Within r2SCAN, F in an interstitial site of the Σ3 (112)[11̄0] symmetrical tilt boundary in CsCl-structured IrAl (solute coverage of one atom per 0.88 nm²) (remark: not checked against measurements) is found to have a ΔW_sep per solute atom (Rice-Wang), solute at the most stable site of either fracture surface, negative for embrittlement of -3.73 eV, a W_sep(segregated) − W_sep(clean), solute at the lowest-energy site on either fracture surface of -0.68 J m⁻² and a free surface segregation energy E_seg (bulk IrAl interstitial reference, solute in its lowest-energy site on either fracture surface, exothermic negative) of -6.15 eV.